First-principles data

With HSE06, we obtain for NpV2O6 (space group C2/m, No. 12) a formation energy of -2.96 eV per atom. With r²SCAN, we obtain for CuS2 (space group Pbcn) a formation energy of -0.09 eV per atom. With r²SCAN+rVV10, we obtain for Y2Th4SnSe12 (space group P-1, No. 2) a formation energy of -1.85 eV per atom. Calculations on Zn3Ge5Te9 (space group P3m1) with r²SCAN+rVV10 yield a formation energy of -0.16 eV per atom. With r²SCAN+rVV10, we obtain for CsNb16Si4Te16 (space group P4/m, No. 83) a formation energy of -0.75 eV per atom. With r²SCAN+U, we obtain for Mn6In2O9 (space group P-31m, No. 162) a formation energy of -1.91 eV per atom. With r²SCAN, we obtain for CdAl2SiP4 (space group Pc, No. 7) a formation energy of -0.49 eV per atom. Calculations on Zn15PtSn8O32 (space group C2/m) (no spin) with r²SCANh yield a formation energy of -1.66 eV per atom. Calculations on KThPt4 (space group R32, No. 155) with r²SCAN yield a formation energy of -0.82 eV per atom. Calculations on HfMo15C8 (space group P1, No. 1) with r²SCAN yield a formation energy of -0.18 eV per atom. With r²SCAN, we obtain for MnGaO3 (space group P-1, No. 2) a formation energy of -2.04 eV per atom. With HSEsol, we obtain for LaAg16Ga8Al7Se32 (space group P-4) a formation energy of -0.68 eV per atom.